Computed values

Q: What does rev-vdW-DF2 give for C2H4 adsorbed on Al-terminated Ni2Al3(10-11) (remark: this method missed its lab check on binding energies)?
A: The harmonic-oscillator adsorption free energy at 10 Pa, 200 °C is -0.45 eV, the harmonic-oscillator adsorption free energy at 10 Pa, 300 °C is -0.20 eV and the harmonic-oscillator adsorption free energy at 10 Pa, 400 °C is 0.04 eV.